Relaxed structures from a DFT study of S on N's site at the perfect basal screw dislocation in GaN (P63mc)

They can include metastable forms and reference structures, such as a clean host or a free molecule. Learned potentials proposed many of the starting structures, and made any amorphous part.

The defect in the perfect supercell (Ga288N287S, charge +1), relaxed in r2SCAN:
576
Lattice="16.5425 -15.5511 0 16.5425 15.5511 0 0 0 12.7345" pbc="T T T"
N 20.225 -10.991 0
Ga 12.859 -10.36 -0.001
Ga 18.381 -10.364 0.001
N 12.866 -8.412 0.001
N 18.38 -8.415 0.001
N 23.893 -8.417 0
Ga 9.192 -7.78 0
Ga 14.704 -7.773 0.001
Ga 20.218 -7.773 -0.001
N 9.193 -5.827 0
N 14.706 -5.823 0.001
N 20.217 -5.823 0
N 25.73 -5.827 0
Ga 7.358 -5.191 0
Ga 12.868 -5.185 0
Ga 18.38 -5.183 0
Ga 23.892 -5.186 0
N 7.355 -3.236 0.001
N 12.868 -3.233 0.001
N 18.38 -3.232 0.001
N 23.891 -3.234 0
Ga 9.196 -2.597 0.001
Ga 14.706 -2.594 0
Ga 20.217 -2.594 0
Ga 25.726 -2.598 -0.001
N 9.197 -0.644 0.001
N 14.706 -0.642 0.001
N 20.217 -0.642 0
Ga 7.365 -0.004 0.001
Ga 12.87 -0.004 0.001
Ga 18.38 -0.004 0.001
Ga 23.887 -0.005 0
N 7.354 1.949 0
N 12.866 1.949 0
N 18.38 1.949 0.001
N 23.893 1.948 0
Ga 9.195 2.588 0
Ga 14.705 2.585 0.001
Ga 20.218 2.585 0
Ga 25.728 2.589 -0.001
N 9.19 4.54 0
N 14.703 4.539 0.001
N 20.22 4.539 0
N 25.734 4.541 0
Ga 7.355 5.183 0
Ga 12.863 5.173 0
Ga 18.381 5.173 0
Ga 23.895 5.177 0
N 12.86 7.126 0
N 18.382 7.132 -0.001
N 23.897 7.131 0
Ga 9.188 7.771 0
Ga 20.23 7.751 -0.001
N 15.59 -13.557 1.592
Ga 17.461 -12.97 1.592
N 11.948 -11.007 1.592
N 17.461 -11.021 1.592
Ga 15.623 -10.364 1.592
Ga 21.146 -10.353 1.592
N 10.11 -8.418 1.592
N 15.625 -8.416 1.592
N 21.138 -8.408 1.592
Ga 11.946 -7.774 1.592
Ga 17.461 -7.772 1.592
Ga 22.977 -7.773 1.592
N 6.437 -5.828 1.592
N 11.949 -5.823 1.592
N 17.462 -5.822 1.592
N 22.974 -5.823 1.592
Ga 10.112 -5.187 1.592
Ga 15.624 -5.183 1.592
Ga 21.136 -5.185 1.592
Ga 26.646 -5.191 1.592
N 4.593 -3.235 1.592
N 10.112 -3.235 1.592
N 15.624 -3.232 1.592
N 21.135 -3.233 1.592
N 26.646 -3.236 1.592
Ga 6.44 -2.598 1.592
Ga 11.951 -2.595 1.592
Ga 17.461 -2.593 1.592
Ga 22.972 -2.596 1.592
Ga 28.479 -2.6 1.592
S 0.915 -0.669 1.592
N 6.437 -0.643 1.592
N 11.951 -0.643 1.592
N 17.462 -0.641 1.592
N 22.972 -0.643 1.592
N 28.476 -0.642 1.592
Ga 4.61 0.006 1.592
Ga 10.116 -0.005 1.592
Ga 15.624 -0.004 1.592
Ga 21.134 -0.004 1.592
Ga 26.633 -0.004 1.592
Ga 31.879 0.096 1.592
N 10.11 1.948 1.592
N 15.624 1.949 1.592
N 21.137 1.949 1.592
N 26.648 1.949 1.592
N 4.595 1.956 1.592
Ga 6.444 2.592 1.592
Ga 11.949 2.585 1.592
Ga 17.461 2.586 1.592
Ga 22.975 2.585 1.592
Ga 28.48 2.594 1.592
N 6.434 4.543 1.592
N 11.945 4.538 1.592
N 17.461 4.541 1.592
N 22.979 4.538 1.592
Ga 10.108 5.178 1.592
Ga 15.622 5.174 1.592
Ga 21.141 5.17 1.592
Ga 26.649 5.182 1.592
N 10.106 7.131 1.592
N 15.621 7.132 1.592
N 21.144 7.123 1.592
Ga 11.943 7.765 1.592
Ga 17.461 7.757 1.592
Ga 22.981 7.767 1.592
N 11.943 9.721 1.592
N 17.461 9.729 1.592
Ga 15.585 10.298 1.592
Ga 21.144 10.353 1.592
N 15.584 12.257 1.592
Ga 17.461 12.61 1.592
N 18.398 -13.557 3.211
Ga 14.684 -12.928 3.204
N 14.701 -10.991 3.189
N 20.225 -10.991 3.184
Ga 12.858 -10.36 3.185
Ga 18.381 -10.364 3.183
N 12.866 -8.412 3.184
N 18.38 -8.415 3.183
N 23.893 -8.417 3.184
Ga 9.192 -7.78 3.184
Ga 14.704 -7.773 3.183
Ga 20.218 -7.773 3.185
N 9.193 -5.827 3.184
N 14.706 -5.823 3.183
N 20.217 -5.823 3.184
N 25.73 -5.827 3.184
Ga 7.358 -5.191 3.184
Ga 12.868 -5.185 3.184
Ga 18.38 -5.183 3.184
Ga 23.892 -5.186 3.184
N 7.355 -3.236 3.183
N 12.868 -3.233 3.184
N 18.38 -3.232 3.184
N 23.891 -3.234 3.184
N 29.4 -3.239 3.185
Ga 3.688 -2.611 3.191
Ga 9.196 -2.597 3.184
Ga 14.706 -2.594 3.184
Ga 20.217 -2.594 3.184
Ga 25.726 -2.598 3.185
N 3.727 -0.646 3.213
N 9.197 -0.644 3.183
N 14.706 -0.642 3.184
N 20.217 -0.642 3.184
N 25.726 -0.644 3.186
N 31.192 -0.646 3.211
Ga 7.365 -0.004 3.184
Ga 12.87 -0.004 3.184
Ga 18.38 -0.004 3.184
Ga 23.887 -0.005 3.185
Ga 29.349 -0.002 3.209
N 7.354 1.949 3.185
N 12.866 1.949 3.184
N 18.38 1.949 3.184
N 23.893 1.948 3.184
N 29.4 1.951 3.187
Ga 3.706 2.623 3.188
Ga 9.195 2.588 3.184
Ga 14.705 2.585 3.184
Ga 20.218 2.585 3.184
Ga 25.728 2.589 3.185
N 9.19 4.54 3.184
N 14.703 4.539 3.184
N 20.22 4.539 3.185
N 25.734 4.541 3.184
Ga 7.355 5.183 3.185
Ga 12.863 5.173 3.184
Ga 18.381 5.173 3.184
Ga 23.895 5.177 3.184
N 12.86 7.126 3.185
N 18.382 7.132 3.185
N 23.897 7.131 3.184
Ga 9.188 7.771 3.184
Ga 14.697 7.751 3.191
Ga 20.23 7.751 3.185
N 14.692 9.706 3.197
N 20.237 9.705 3.187
Ga 18.4 10.297 3.215
Ga 12.854 10.355 3.187
N 18.402 12.256 3.216
Ga 14.69 12.941 3.187
Ga 1.982 0.096 3.423
N 15.624 -13.595 4.774
Ga 17.452 -12.927 4.798
N 11.947 -11.007 4.777
N 17.459 -10.991 4.78
Ga 15.619 -10.352 4.782
Ga 21.143 -10.359 4.781
N 10.111 -8.418 4.776
N 15.623 -8.408 4.777
N 21.137 -8.411 4.777
Ga 11.948 -7.775 4.777
Ga 17.462 -7.772 4.776
Ga 22.976 -7.775 4.776
N 6.44 -5.83 4.777
N 11.95 -5.824 4.776
N 17.462 -5.822 4.775
N 22.974 -5.824 4.776
Ga 10.113 -5.188 4.776
Ga 15.624 -5.184 4.775
Ga 21.136 -5.184 4.776
Ga 26.645 -5.191 4.777
N 4.603 -3.24 4.78
N 10.112 -3.235 4.775
N 15.624 -3.233 4.775
N 21.135 -3.233 4.776
N 26.645 -3.238 4.777
Ga 6.446 -2.603 4.779
Ga 11.951 -2.595 4.775
Ga 17.461 -2.593 4.775
Ga 22.972 -2.596 4.776
Ga 28.478 -2.603 4.78
N 0.92 -0.647 4.824
N 6.463 -0.649 4.784
N 11.951 -0.643 4.775
N 17.462 -0.641 4.775
N 22.972 -0.643 4.777
N 28.465 -0.649 4.793
Ga 4.65 -0.001 4.806
Ga 10.117 -0.005 4.775
Ga 15.625 -0.004 4.775
Ga 21.134 -0.005 4.776
Ga 26.63 -0.004 4.783
Ga 32.159 0.006 4.782
N 10.11 1.948 4.776
N 15.623 1.95 4.775
N 21.137 1.949 4.776
N 26.646 1.949 4.777
N 4.604 1.951 4.779
Ga 6.446 2.594 4.779
Ga 11.949 2.586 4.776
Ga 17.462 2.585 4.776
Ga 22.974 2.586 4.776
Ga 28.479 2.594 4.781
N 6.434 4.544 4.777
N 11.946 4.539 4.777
N 17.462 4.539 4.776
N 22.978 4.539 4.776
Ga 10.109 5.179 4.776
Ga 15.622 5.169 4.778
Ga 21.14 5.172 4.778
Ga 26.649 5.181 4.777
N 10.106 7.132 4.776
N 15.621 7.123 4.779
N 21.143 7.126 4.779
Ga 11.943 7.767 4.777
Ga 17.458 7.75 4.784
Ga 22.981 7.767 4.777
N 11.941 9.722 4.779
N 17.455 9.705 4.79
Ga 15.62 10.352 4.778
Ga 21.148 10.354 4.781
N 15.625 12.316 4.772
Ga 17.464 12.94 4.784
N 18.383 -13.599 6.371
Ga 14.698 -12.958 6.372
N 14.704 -11.008 6.368
N 20.219 -11.006 6.367
Ga 12.864 -10.367 6.369
Ga 18.384 -10.356 6.372
N 12.868 -8.416 6.367
N 18.381 -8.41 6.369
N 23.893 -8.417 6.368
Ga 9.193 -7.781 6.368
Ga 14.704 -7.771 6.369
Ga 20.219 -7.771 6.369
N 9.195 -5.828 6.368
N 14.706 -5.822 6.368
N 20.218 -5.822 6.368
N 25.729 -5.827 6.369
Ga 7.359 -5.192 6.369
Ga 12.868 -5.185 6.368
Ga 18.38 -5.183 6.367
Ga 23.891 -5.187 6.368
N 7.359 -3.239 6.37
N 12.868 -3.233 6.367
N 18.379 -3.232 6.367
N 23.891 -3.235 6.368
N 29.408 -3.237 6.367
Ga 3.683 -2.602 6.37
Ga 9.199 -2.598 6.369
Ga 14.706 -2.594 6.367
Ga 20.216 -2.594 6.367
Ga 25.726 -2.598 6.369
N 3.684 -0.643 6.372
N 9.204 -0.645 6.37
N 14.707 -0.642 6.367
N 20.216 -0.642 6.367
N 25.722 -0.645 6.373
N 31.243 -0.643 6.366
Ga 1.846 -0.001 6.409
Ga 7.375 -0.004 6.375
Ga 12.871 -0.005 6.367
Ga 18.379 -0.004 6.367
Ga 23.886 -0.005 6.37
Ga 29.4 -0.004 6.371
N 7.358 1.949 6.37
N 12.867 1.948 6.367
N 18.38 1.949 6.367
N 23.892 1.948 6.368
N 29.407 1.948 6.367
Ga 3.682 2.596 6.37
Ga 9.197 2.589 6.369
Ga 14.705 2.585 6.368
Ga 20.218 2.584 6.368
Ga 25.727 2.588 6.369
N 9.19 4.541 6.368
N 14.703 4.538 6.369
N 20.22 4.537 6.368
N 25.733 4.54 6.368
Ga 7.355 5.183 6.369
Ga 12.866 5.177 6.368
Ga 18.382 5.171 6.369
Ga 23.895 5.178 6.368
N 12.864 7.131 6.368
N 18.384 7.125 6.371
N 23.898 7.131 6.368
Ga 9.188 7.771 6.368
Ga 14.702 7.766 6.369
Ga 20.221 7.763 6.369
N 14.702 9.723 6.368
N 20.221 9.72 6.368
Ga 12.862 10.359 6.368
Ga 18.384 10.352 6.373
N 18.385 12.31 6.37
Ga 14.7 12.952 6.368
N 15.625 -13.602 7.959
Ga 17.46 -12.951 7.959
N 11.948 -11.01 7.959
N 17.462 -11.004 7.959
Ga 15.622 -10.363 7.959
Ga 21.141 -10.365 7.959
N 10.112 -8.419 7.959
N 15.624 -8.414 7.959
N 21.137 -8.415 7.959
Ga 11.948 -7.777 7.959
Ga 17.461 -7.77 7.959
Ga 22.975 -7.777 7.959
N 6.437 -5.83 7.959
N 11.951 -5.826 7.959
N 17.461 -5.821 7.959
N 22.973 -5.825 7.959
Ga 10.114 -5.189 7.959
Ga 15.624 -5.182 7.959
Ga 21.136 -5.184 7.959
Ga 26.648 -5.19 7.959
N 4.601 -3.238 7.959
N 10.115 -3.236 7.959
N 15.624 -3.231 7.959
N 21.135 -3.233 7.959
N 26.65 -3.236 7.959
Ga 6.442 -2.6 7.959
Ga 11.953 -2.596 7.959
Ga 17.461 -2.593 7.959
Ga 22.971 -2.596 7.959
Ga 28.485 -2.599 7.959
N 0.909 -0.653 7.959
N 6.444 -0.645 7.959
N 11.956 -0.643 7.959
N 17.462 -0.642 7.959
N 22.969 -0.643 7.959
N 28.485 -0.645 7.959
Ga 4.613 -0.003 7.959
Ga 10.123 -0.004 7.959
Ga 15.624 -0.005 7.959
Ga 21.132 -0.005 7.959
Ga 26.644 -0.005 7.959
Ga 32.157 -0.004 7.959
N 4.599 1.949 7.959
N 10.113 1.949 7.959
N 15.623 1.948 7.959
N 21.136 1.948 7.959
N 26.65 1.948 7.959
Ga 6.44 2.591 7.959
Ga 11.951 2.587 7.959
Ga 17.461 2.584 7.959
Ga 22.973 2.587 7.959
Ga 28.485 2.589 7.959
N 6.433 4.542 7.959
N 11.947 4.54 7.959
N 17.46 4.537 7.959
N 22.977 4.54 7.959
Ga 10.111 5.179 7.959
Ga 15.623 5.175 7.959
Ga 21.139 5.175 7.959
Ga 26.651 5.18 7.959
N 10.108 7.132 7.959
N 15.623 7.13 7.959
N 21.141 7.13 7.959
Ga 11.945 7.769 7.959
Ga 17.461 7.763 7.959
Ga 22.979 7.767 7.959
N 11.945 9.723 7.959
N 17.46 9.72 7.959
Ga 15.621 10.357 7.959
Ga 21.143 10.357 7.959
N 15.622 12.314 7.959
Ga 17.46 12.943 7.959
N 18.383 -13.599 9.547
Ga 14.698 -12.958 9.547
Ga 12.864 -10.367 9.55
Ga 18.384 -10.356 9.547
Ga 14.704 -7.771 9.55
Ga 20.219 -7.771 9.55
N 25.729 -5.827 9.55
Ga 7.36 -5.192 9.549
N 7.359 -3.239 9.549
Ga 3.683 -2.602 9.548
Ga 25.726 -2.598 9.549
N 3.684 -0.643 9.547
N 9.204 -0.645 9.549
N 25.722 -0.645 9.546
Ga 1.846 -0.001 9.509
Ga 7.375 -0.004 9.544
Ga 23.886 -0.005 9.549
Ga 29.4 -0.004 9.547
N 7.358 1.949 9.549
Ga 3.682 2.596 9.548
Ga 25.727 2.588 9.549
N 14.703 4.538 9.55
Ga 7.355 5.183 9.55
Ga 18.382 5.171 9.549
N 18.384 7.125 9.548
Ga 14.702 7.766 9.55
Ga 18.384 10.352 9.546
N 18.385 12.31 9.549
N 14.704 -11.008 9.55
N 20.219 -11.006 9.551
N 12.868 -8.416 9.551
N 18.381 -8.41 9.55
N 23.893 -8.417 9.551
Ga 9.193 -7.781 9.55
N 9.195 -5.828 9.551
N 14.706 -5.822 9.551
N 20.218 -5.822 9.551
Ga 12.868 -5.185 9.551
Ga 18.38 -5.183 9.551
Ga 23.891 -5.187 9.55
N 12.868 -3.233 9.552
N 18.379 -3.232 9.551
N 23.891 -3.235 9.55
N 29.408 -3.237 9.551
Ga 9.199 -2.598 9.55
Ga 14.706 -2.594 9.552
Ga 20.216 -2.594 9.551
N 14.707 -0.642 9.552
N 20.216 -0.642 9.552
N 31.243 -0.643 9.553
Ga 12.871 -0.005 9.552
Ga 18.379 -0.004 9.551
N 12.867 1.948 9.551
N 18.38 1.949 9.551
N 23.892 1.948 9.55
N 29.407 1.948 9.551
Ga 9.197 2.589 9.55
Ga 14.705 2.585 9.551
Ga 20.218 2.584 9.551
N 9.19 4.541 9.551
N 20.22 4.537 9.55
N 25.733 4.54 9.55
Ga 12.866 5.177 9.551
Ga 23.895 5.178 9.551
N 12.864 7.131 9.551
N 23.898 7.131 9.55
Ga 9.188 7.771 9.55
Ga 20.221 7.763 9.55
N 14.702 9.723 9.55
N 20.221 9.72 9.551
Ga 12.862 10.359 9.55
Ga 14.7 12.952 9.55
N 15.624 -13.595 11.145
Ga 17.452 -12.927 11.12
N 11.947 -11.007 11.142
N 17.459 -10.991 11.138
Ga 15.619 -10.352 11.137
Ga 21.143 -10.359 11.138
N 10.111 -8.418 11.143
N 15.623 -8.408 11.142
N 21.137 -8.411 11.142
Ga 11.948 -7.775 11.142
Ga 17.462 -7.772 11.143
Ga 22.976 -7.775 11.143
N 6.44 -5.83 11.141
N 11.95 -5.824 11.143
N 17.462 -5.822 11.143
N 22.974 -5.824 11.143
Ga 10.113 -5.188 11.143
Ga 15.624 -5.184 11.143
Ga 21.136 -5.184 11.143
Ga 26.645 -5.191 11.142
N 4.603 -3.24 11.139
N 10.112 -3.235 11.143
N 15.624 -3.233 11.143
N 21.135 -3.233 11.143
N 26.645 -3.238 11.142
Ga 6.446 -2.603 11.14
Ga 11.951 -2.595 11.143
Ga 17.461 -2.593 11.143
Ga 22.972 -2.596 11.142
Ga 28.478 -2.603 11.138
N 0.92 -0.647 11.095
N 6.463 -0.649 11.134
N 11.951 -0.643 11.143
N 17.462 -0.641 11.143
N 22.972 -0.643 11.142
N 28.465 -0.649 11.126
Ga 4.65 -0.001 11.112
Ga 10.117 -0.005 11.143
Ga 15.625 -0.004 11.143
Ga 21.134 -0.005 11.143
Ga 26.63 -0.004 11.135
Ga 32.159 0.006 11.137
N 10.11 1.948 11.143
N 15.623 1.95 11.143
N 21.137 1.949 11.143
N 26.646 1.949 11.141
N 4.604 1.951 11.139
Ga 6.446 2.594 11.139
Ga 11.949 2.586 11.143
Ga 17.462 2.585 11.143
Ga 22.974 2.586 11.143
Ga 28.479 2.594 11.137
N 6.434 4.544 11.142
N 11.946 4.539 11.142
N 17.462 4.539 11.143
N 22.978 4.539 11.143
Ga 10.109 5.179 11.143
Ga 15.622 5.169 11.141
Ga 21.14 5.172 11.141
Ga 26.649 5.181 11.142
N 10.106 7.132 11.142
N 15.621 7.123 11.139
N 21.143 7.126 11.139
Ga 11.943 7.767 11.141
Ga 17.458 7.75 11.135
Ga 22.981 7.767 11.142
N 11.941 9.722 11.14
N 17.455 9.705 11.129
Ga 15.62 10.352 11.14
Ga 21.148 10.354 11.138
N 15.625 12.316 11.147
Ga 17.464 12.94 11.134
Ga 1.982 0.096 12.496
N 18.398 -13.557 12.708
Ga 14.684 -12.928 12.714
N 14.701 -10.991 12.729
N 29.4 -3.239 12.733
Ga 3.688 -2.611 12.727
N 3.727 -0.646 12.706
N 25.726 -0.644 12.733
N 31.192 -0.646 12.708
Ga 29.349 -0.002 12.709
N 29.4 1.951 12.731
Ga 3.706 2.623 12.73
Ga 14.697 7.751 12.727
N 14.692 9.706 12.722
N 20.237 9.705 12.732
Ga 18.4 10.297 12.704
Ga 12.854 10.355 12.731
N 18.402 12.256 12.703
Ga 14.69 12.941 12.731
